{"formula": "C5H6ClNO4S2", "sg": "P21/c", "xc": "r2SCAN+rVV10", "magnitude of the Cl quadrupole coupling constant [MHz]": 62.8, "highest nuclear quadrupole resonance frequency of chlorine [MHz]": 31.5}
{"formula": "In2MgCa3", "sg": "Cmmm", "xc": "DFT (r2SCAN)", "magnitude of the In quadrupole coupling constant [MHz]": 51.5, "highest nuclear quadrupole resonance frequency of indium [MHz]": 8.37}
{"formula": "NbVMo6", "sg": "Amm2", "xc": "DFT (r2SCAN)", "magnitude of the V quadrupole coupling constant [MHz]": 0.342, "highest nuclear quadrupole resonance frequency of vanadium [MHz]": 0.072}
{"formula": "ReRb2F6", "sg": "P-3m1", "xc": "DFT (r2SCAN)", "magnitude of the Re quadrupole coupling constant [MHz]": 313, "highest nuclear quadrupole resonance frequency of rhenium [MHz]": 93.8, "electric field gradient Vzz at F [×10²¹ V/m²]": 10.6, "EFG asymmetry parameter η at the F site": 0.08}
{"formula": "EuBa2I6", "sg": "P-62m", "xc": "r2SCAN+rVV10", "magnitude of the Eu quadrupole coupling constant [MHz]": 141, "highest nuclear quadrupole resonance frequency of europium [MHz]": 42.3}
{"formula": "InHo2Ge2", "sg": "P4/mbm", "xc": "DFT (r2SCAN)", "magnitude of the Ge quadrupole coupling constant [MHz]": 54.2, "highest nuclear quadrupole resonance frequency of germanium [MHz]": 9.02}
{"formula": "Ir9NiCr2", "sg": "P4/mmm", "xc": "DFT (r2SCAN)", "magnitude of the Ni quadrupole coupling constant [MHz]": 2.18, "highest nuclear quadrupole resonance frequency of nickel [MHz]": 1.09}
{"formula": "Ba2GaTiSe5", "sg": "Cmc21", "xc": "r2SCAN+rVV10", "magnitude of the Ti quadrupole coupling constant [MHz]": 35.3, "highest nuclear quadrupole resonance frequency of titanium [MHz]": 7.55}
{"formula": "Mn2Cu2O7", "sg": "C2/c", "xc": "r2SCAN+U", "magnitude of the Mn quadrupole coupling constant [MHz]": 18.4, "highest nuclear quadrupole resonance frequency of manganese [MHz]": 5.29}
{"formula": "BiSF", "sg": "P3m1", "xc": "r2SCAN+rVV10", "magnitude of the S quadrupole coupling constant [MHz]": 7.52, "highest nuclear quadrupole resonance frequency of sulfur [MHz]": 3.76, "electric field gradient Vzz at F [×10²¹ V/m²]": -4.58, "EFG asymmetry parameter η at the F site": 0.00}
{"formula": "Mg3Cu2Al", "sg": "Fd-3m", "xc": "DFT (r2SCAN)", "magnitude of the Cu quadrupole coupling constant [MHz]": 5.23, "highest nuclear quadrupole resonance frequency of copper [MHz]": 2.62, "electric field gradient Vzz at Al [×10²¹ V/m²]": -2.65, "EFG asymmetry parameter η at the Al site": 0.00, "magnitude of the Al quadrupole coupling constant [MHz]": 9.39, "highest nuclear quadrupole resonance frequency of aluminum [MHz]": 2.82}
{"formula": "VCr2InO6", "sg": "R3", "xc": "r2SCAN+U", "magnitude of the V quadrupole coupling constant [MHz]": 11.0, "highest nuclear quadrupole resonance frequency of vanadium [MHz]": 2.36}
{"formula": "RbKGeI4", "sg": "I4mm", "xc": "r2SCAN+rVV10", "magnitude of the K quadrupole coupling constant [MHz]": 0.977, "highest nuclear quadrupole resonance frequency of potassium [MHz]": 0.489, "electric field gradient Vzz at Ge [×10²¹ V/m²]": 1.37, "EFG asymmetry parameter η at the Ge site": 0.00, "magnitude of the Ge quadrupole coupling constant [MHz]": 6.51, "highest nuclear quadrupole resonance frequency of germanium [MHz]": 1.09}
{"formula": "NaVCl4", "sg": "C2/c", "xc": "r2SCAN+U+rVV10", "magnitude of the V quadrupole coupling constant [MHz]": 10.2, "highest nuclear quadrupole resonance frequency of vanadium [MHz]": 2.19}
{"formula": "Bi4Au3CuBa2", "sg": "P-4m2", "xc": "r2SCAN+rVV10", "magnitude of the Cu quadrupole coupling constant [MHz]": 4.17, "highest nuclear quadrupole resonance frequency of copper [MHz]": 2.08}
{"formula": "TiCo3Ga2", "sg": "P4/mmm", "xc": "DFT (r2SCAN)", "magnitude of the Ga quadrupole coupling constant [MHz]": 9.09, "highest nuclear quadrupole resonance frequency of gallium [MHz]": 4.55}